When CoN2Se2 in C2/m is calculated with r²SCAN+rVV10, the principal EFG component Vzz at the Co site is -1.31 ×10²¹ V/m², the ηQ(Co) is 0.01, the absolute value of the nuclear quadrupole coupling constant of cobalt is 13.3 MHz, the Co NQR frequency ν_NQR (highest line) is 2.86 MHz, the principal EFG component Vzz at the N site is -11.5 ×10²¹ V/m² and the ηQ(N) is 0.01. We ran r²SCAN+rVV10 shifted to the HSE06 gap on CaHBr in Cmcm and found that its long-wavelength refractive index is 1.85, its high-frequency dielectric constant is 3.42, its 589 nm refractive index is 1.89, its Δn(λ → ∞) is 0.035, its Δn(589 nm) is 0.033 and its Abbe's number is 30. When intermetallic TiTa3V8 in P3m1 is calculated with DFT-r2SCAN, the bulk elastic modulus is 196 GPa. We ran DFT-r2SCAN on Bi2O3 in P42/nmc and found that its principal EFG component Vzz at the Bi site is -51.7 ×10²¹ V/m², its ηQ(Bi) is 0.05, its absolute value of the nuclear quadrupole coupling constant of bismuth is 528 MHz and its Bi NQR frequency ν_NQR (highest line) is 87.9 MHz. When calcium indium aluminum sulfide (CaInAlS4) in Cmcm is calculated with DFT-r2SCAN, the pressure derivative of the band gap is 31.2 meV/GPa, the computed band-gap deformation potential dE_g/d ln V is -1.74 eV, the computed dE_g^dir/d ln V is -1.74 eV and the bulk modulus is 55.8 GPa. When NaNdFeWO6 in P21 is calculated with r²SCAN+U, the electron effective mass along b is 9.1 m0, the me* (8° from c*) is 11 m0 and the electron effective mass me* at 8° from a is 20 m0. When NH4InCl4 in I41/a is calculated with DFT-HSE06, the computed minimum direct energy gap is 5.11 eV and the computed band gap with SOC is 5.08 eV. When Mn3Cr2Ti(PO4)6 in P1 is calculated with r²SCAN+U, the elastic stiffness C45 is -3.2 GPa, the elastic stiffness C46 is 7.5 GPa and the elastic stiffness C56 is 4.6 GPa. We ran r²SCAN+rVV10 on rubidium potassium zinc arsenide (RbKZn2As2) in P-3m1 and found that its hole effective mass mh* in the (001) plane is 0.27 m0 and its hole effective mass along [001] is 6.8 m0. When rubidium thallium thulium iodide (RbTl2TmI6) in R3 is calculated with r²SCAN+rVV10 shifted to the HSE06 gap (remark: 4f levels left out), the direct absorption onset at α = 1 μm⁻¹ is 4.10 eV, the computed energy difference ΔE (absorption onset minus band gap) is 0.09 eV, the direct absorption onset at α = 10 μm⁻¹ is 4.22 eV, the absorption coefficient at 589 nm from direct transitions is 0.00 per μm and the ideal solar cell efficiency for a 0.5 μm thick absorber with direct absorption only is 0.0 %. When tantalum nickel boride (TaNi2B2) in Cmc21 is calculated with DFT-r2SCAN, the ρλ along the worst axis is 24.4 ×10⁻¹⁶ Ω m². When intermetallic PtCu2Au3 in C2/m is calculated with DFT-r2SCAN, the imaginary dielectric function ε2 (interband only) at 0.5 eV is 100, the imaginary dielectric function ε2 (interband only) at 0.75 eV is 43, the imaginary dielectric function ε2 (interband only) at 1 eV is 22, the imaginary dielectric function ε2 (interband only) at 1.25 eV is 22, the imaginary dielectric function ε2 (interband only) at 1.5 eV is 20 and the imaginary dielectric function ε2 (interband only) at 2 eV is 14.